crystal & space group & system & theory & remark & ΔE$_{f}$ [eV] \\
\hline
MgFe$_{3}$C & No. 221 & neutral vacant magnesium site, 35-atom cell, from the pure elements & MACE-MPA-0 (machine-learned potential) & - & 2.05 \\
Ti$_{5}$V$_{3}$C$_{4}$ & No. 8 & neutral vacant titanium site (site 4 of 5), 36-atom cell, from the pure elements & PBEsol & - & 4.72 \\
Pd$_{3}$S$_{4}$ & No. 227 & neutral interstitial palladium, 56-atom cell, S-rich & PBEsol & doubtful & 1.54 \\
Pt5Ni6 & P1 & neutral Pt-on-Ni antisite (site 5 of 6), 33-atom cell, Ni-rich & PBEsol & - & 0.19 \\
BaLaAuTe3 & P21/m & neutral Li interstitial, 24-atom cell, from the pure elements & HSE06 & doubtful: it includes the strain energy of another functional's geometry & -0.40 \\
MgAu$_{2}$O$_{4}$ & No. 15 & neutral magnesium antisite on the gold site, 28-atom cell, from the pure elements & PBEsol & doubtful: it relaxed to a cell whose proportions differ from the given one's by over 8% & -3.17 \\
CdZn$_{3}$S$_{4}$ & No. 160 & neutral vacant sulfur site (site 1 of 4), 32-atom cell, from the pure elements & PET-OMAD-S (machine-learned potential) & - & 3.70 \\
Sc5RhPd4 & P4/mmm & neutral Pd vacancy (8-fold site), 40-atom cell, from the pure elements & r2SCAN & doubtful: a label or description may not fit the structure that was computed & 2.25 \\
ZrMo$_{3}$C$_{2}$N$_{2}$ & No. 12 & neutral molybdenum antisite on the nitrogen site, 32-atom cell, from the pure elements & PBEsol & - & 8.07 \\
Zr$_{4}$PtAg & No. 123 & neutral zirconium antisite on the silver site, 24-atom cell, from the pure elements & MACE-MPA-0 (machine-learned potential) & - & 0.69 \\
Hf$_{2}$PdAl$_{3}$ & No. 194 & neutral palladium antisite on the aluminum site, 36-atom cell, from the pure elements & PET-OMat-S (machine-learned potential) & - & -0.65 \\
MgScNi$_{4}$ & No. 216 & neutral scandium antisite on the magnesium site, 24-atom cell, from the pure elements & optB86b-vdW & doubtful: it includes the strain energy of another functional's geometry & -0.61 \\
YSc$_{4}$InN$_{6}$ & No. 164 & neutral hydrogen at an interstitial site, 36-atom cell, from the pure elements & PBEsol & - & 0.57 \\
Ta$_{2}$W$_{4}$Mo & No. 8 & neutral vacant tungsten site (site 1 of 4), 28-atom cell, from the pure elements & r²SCAN+SOC & doubtful: it includes the strain energy of another functional's geometry & 4.37 \\
Fe$_{2}$Pt$_{3}$Ni$_{3}$ & No. 47 & neutral platinum antisite on the iron site, 32-atom cell, from the pure elements & PET-OMat-S (machine-learned potential) & - & 0.49 \\
Rb$_{2}$TiBrI$_{5}$ & No. 107 & neutral vacant titanium site, 36-atom cell, from the pure elements & PBEsol & doubtful: the cell's symmetry or starting geometry may have kept it from a lower structure & 4.73 \\
Na$_{3}$PoF & No. 221 & neutral vacant sodium site, 40-atom cell, from the pure elements & r2SCAN & - & 2.36 \\
Sc$_{6}$InAlN$_{8}$ & No. 8 & neutral vacant scandium site (site 4 of 6), 32-atom cell, from the pure elements & PET-OMat-S (machine-learned potential) & - & 8.73 \\
MgHfPt14 & P4/mmm & neutral Pt vacancy (site 4 of 5), 32-atom cell, from the pure elements & r²SCAN+SOC & doubtful: it includes the strain energy of another functional's geometry & 1.28 \\
Y2Pt5Cu5 & Pmmm & neutral Pt vacancy (next to 4 Cu, 5 Pt and 3 Y), 24-atom cell, from the pure elements & PET-OMat-S (machine-learned potential) & - & 1.51 \\
SrMg$_{2}$ScAu$_{4}$ & No. 166 & neutral vacant magnesium site, 32-atom cell, from the pure elements & r2SCAN & - & 1.56 \\
Y$_{2}$CuSe & No. 11 & neutral vacant selenium site, 32-atom cell, from the pure elements & PET-OMAD-S (machine-learned potential) & - & 4.19 \\
SrMnNiGe$_{2}$ & No. 119 & neutral interstitial strontium, 25-atom cell, from the pure elements & MACE-MPA-0 (machine-learned potential) & - & 4.29 \\
Nb$_{8}$Rh & No. 139 & neutral carbon at an interstitial site, 27-atom cell, Rh-rich & r2SCAN & - & -0.48 \\
Pb$_{5}$Sn$_{2}$S$_{5}$Se$_{2}$ & No. 8 & neutral selenium antisite on the sulfur site (site 2 of 5), 42-atom cell, from the pure elements & LDA & doubtful: it includes the strain energy of another functional's geometry & 0.11 \\
TiVGe & No. 139 & neutral titanium antisite on the germanium site, 30-atom cell, from the pure elements & LDA & doubtful: it includes the strain energy of another functional's geometry & 3.25 \\
Zr$_{3}$Ge & No. 1 & neutral zirconium antisite on the germanium site, 32-atom cell, Zr-rich & PET-OMAD-S (machine-learned potential) & - & 0.84 \\
Zr5Si2As & Fmmm & neutral Si interstitial, 32-atom cell, from the pure elements & PET-OMat-S (machine-learned potential) & - & 1.95 \\
TaSn2 & I4/mcm & neutral Ta vacancy, 24-atom cell, Sn-rich & r²SCAN+rVV10 & - & 1.42 \\
LiZn$_{2}$GaO$_{4}$ & No. 121 & neutral vacant zinc site, 32-atom cell, from the pure elements & PBEsol & - & 5.98 \\
Au$_{3}$In & No. 221 & neutral interstitial gold, 32-atom cell, Au-rich & LDA & doubtful: it includes the strain energy of another functional's geometry & 0.36 \\
Sr$_{2}$PtNSb & No. 123 & neutral vacant nitrogen site, 30-atom cell, from the pure elements & PBEsol & - & 2.27 \\